hexagonal Mg$_{15}$Ag [P$\bar{6}$m2, No. 187] by r2SCAN => hyperbolic bandwidth 0.00 eV, mean ε2 over 800–2500 nm (interband only, no Drude term) 71
orthorhombic YMg$_{5}$Au$_{2}$ [Immm, No. 71] by r2SCAN => hyperbolic bandwidth 0.00 eV, mean ε2 over 800–2500 nm (interband only, no Drude term) 37
trigonal HgBiAs [P3m1, No. 156] by r2SCAN+rVV10 => hyperbolic bandwidth 0.00 eV, mean ε2 over 800–2500 nm (interband only, no Drude term) 30
tetragonal La$_{2}$CuZn [P4/mmm, No. 123] by r2SCAN => hyperbolic bandwidth 0.00 eV, mean ε2 over 800–2500 nm (interband only, no Drude term) 30
tetragonal MgTi$_{2}$Pt$_{2}$ [P4/mbm, No. 127] by r2SCAN => hyperbolic bandwidth 0.00 eV, mean ε2 over 800–2500 nm (interband only, no Drude term) 42
orthorhombic Sr$_{2}$Ir$_{5}$Ga$_{4}$ [Fmmm, No. 69] by r2SCAN => hyperbolic bandwidth 0.00 eV, mean ε2 over 800–2500 nm (interband only, no Drude term) 43
hexagonal CaRh$_{3}$GaGe [P$\bar{6}$m2, No. 187] by r2SCAN => hyperbolic bandwidth 0.00 eV, mean ε2 over 800–2500 nm (interband only, no Drude term) 27
orthorhombic CaZn$_{6}$Ga$_{6}$ [Immm, No. 71] by r2SCAN => hyperbolic bandwidth 0.00 eV, mean ε2 over 800–2500 nm (interband only, no Drude term) 103
Mg3Ir2CuIn3 [P-62m] by r2SCAN => hyperbolic bandwidth 0.00 eV, mean ε2 over 800–2500 nm (interband only, no Drude term) 50
monoclinic Ca$_{3}$Ga$_{4}$Al$_{7}$ [C2/m, No. 12] by r2SCAN => hyperbolic bandwidth 0.00 eV, mean ε2 over 800–2500 nm (interband only, no Drude term) 55
orthorhombic TiNb$_{6}$Mo$_{5}$ [Cmmm, No. 65] by r2SCAN => hyperbolic bandwidth 0.00 eV, mean ε2 over 800–2500 nm (interband only, no Drude term) 54
monoclinic Nb$_{4}$RhPt$_{3}$ [C2/m, No. 12] by r2SCAN => hyperbolic bandwidth 0.00 eV, mean ε2 over 800–2500 nm (interband only, no Drude term) 25